Simulation summary

titanium at a Σ3 (112)[1-10] symmetrical tilt grain boundary in face-centered cubic aluminum, taking the place of aluminum atoms, 1.28 solute atoms per square nanometre by DFT (r2SCAN) (remark: the solute changed the boundary's structure) -> smallest distance between an titanium atom and any aluminum atom 2.72 Å, increase in normal expansion over the pure, solute-free grain boundary -0.17 Å